DFT results

With r2SCAN linear response, we obtain for HfMnCo2H (Immm) (transition: Curie) a linear-response Curie–Weiss temperature Θ_CW of 1084 K, a magnon bandwidth from linear-response theory of 800 meV and a D_sw (linear response) of 530 meV Å².
Calculations on Y2Ni8Be9 (R-3m) with r2SCAN yield a formation energy of -0.31 eV per atom.
With PBE, we obtain for Ti3TlN (Pm-3m) a formation energy of -0.75 eV per atom.
Calculations on rhombohedral AgBiCs4Se (#160) with r2SCAN yield a formation energy of -0.72 eV per atom.